Computed values

triclinic Ga<sub>3</sub>AlLi<sub>4</sub>O<sub>8</sub> (P1), (001) plane strained biaxially by +1.2% | PET-OMAD-S+D3(BJ) (machine-learned potential) | volume: 10.5 Å³/atom
Sr2ZrSnO6 (I4/m), -1.6% uniaxial strain along [001] | PBEsol | mean transverse strain: 0.472 %
rutile SnO<sub>2</sub> (P4<sub>2</sub>/mnm), under 5 GPa | PBE | theoretical band gap: 0.95 eV; vs experiment: SnO2 (tetragonal, P42/mnm) at ambient pressure: band gap 3.6 eV
tetragonal AlNiCoMn (P4mm), [110]–[001] shear strain: +1.5% | PBEsol | mean distance to the nearest neighbour: 2.444 Å | shortest distance from Mn to its first shell of neighbours: 2.431 Å | longest distance from Mn to its first shell of neighbours: 2.887 Å
trigonal NbHf<sub>4</sub> (P-3m1) | PBE (remark: doubtful: it includes the strain energy of another functional's geometry) | energy of formation: 0.14 eV/atom
MgCdZnTe3 (P3m1), -0.5% biaxial strain in the (0001) plane | PBE (remark: doubtful) | static permittivity: 10.7
orthorhombic ordered Ta<sub>0.5</sub>Nb<sub>0.5</sub>B (Amm2), uniaxial strain ∥ [100]: +1% | r2SCAN+rVV10 | density of states within about 0.2 eV of the Fermi level: 0.208 states/eV per atom
orthorhombic ordered Ba<sub>0.75</sub>Sr<sub>0.25</sub>Si<sub>2</sub> (Cmmm) | PBEsol | longest distance from Sr to its first shell of neighbours: 3.426 Å
YAl3Ga2N6 (P3m1), -1.2% biaxial strain in the (0001) plane | HSE06 | theoretical band gap: 1.48 eV
cubic ordered Ge<sub>0.5</sub>Si<sub>0.5</sub> (Fm-3m) | r2SCAN | elastic constant C44: 20.75 GPa | Poisson's ratio (Hill average): 0.330 | longitudinal speed of sound in a polycrystal: 5.367 km/s | transverse speed of sound in a polycrystal: 2.705 km/s | elastic Debye temperature: 347.1 K
cubic Cu<sub>6</sub>AsPO<sub>8</sub> (P23) | PBEsol (remark: doubtful) | density of states within about 0.4 eV of the Fermi level: 0.223 states/eV per atom
monoclinic GeSiS<sub>2</sub>Se<sub>2</sub> (C2), C2 ordered phase, 50% dissimilar pairs | r2SCAN | density: 3.521 g/cm³ | mean distance to the nearest neighbour: 2.201 Å | lattice constant a: 8.191 Å | lattice constant b: 9.088 Å | lattice constant c: 8.181 Å | β of the conventional cell: 90.00 °
tetragonal CdKCsSe<sub>2</sub> (P-4m2) | PBEsol (remark: without LO-TO splitting) | top optical phonon: 144 cm-1
MoTaSe<sub>4</sub>, 2D sheet, uniaxial strain of +3% in the sheet plane, transverse to the shortest primitive vector | PET-MAD-S 1.6 (machine-learned potential) | energy relative to the unstrained cell: 7.734 meV/atom | uniaxial stress, positive in tension: 2.483 N/m
monoclinic NbVO<sub>4</sub> (P2<sub>1</sub>), in the ferromagnetic phase | AM05 (remark: doubtful) | volume: 10.9 Å³/atom
tetragonal K<sub>2</sub>SbBiO<sub>6</sub> (P4/mmm), under 4 GPa | PBEsol | lattice constant a: 4.061 Å | lattice constant c: 8.132 Å | density: 6.252 g/cm³ | mean distance to the nearest neighbour: 2.168 Å | mean distance from the Sb site to its 6 nearest neighbours: 2.003 Å